First-principles data

| Crystal | Space group | System | Method | Remark | Calculated bandgap [eV] | experiment |
|---|---|---|---|---|---|---|
| La3NPSb(1 1 0) slab | P2_1/m, #11 | film thickness 11.5 Å | HSE | - | 0.85 | - |
| AlW2Ta | Immm, #71 | - | HISS | doubtful: it relaxed to a cell whose proportions differ from the given one's by over 8% | 0.00 | - |
| AlCu2BS4(1 0 0) slab | I-4, #82 | film thickness 5.1 Å | HSE | doubtful: the cells may differ in a second way, such as a distortion that only some of them made, so their differences needn't come from the stated change | 2.70 | - |
| AlTi(0 1 0) slab | Pmma, #51 | film thickness 9.7 Å | AM05 | - | 0.00 | bulk AlTi (phase not stated): band gap 0 eV (metallic, no gap) |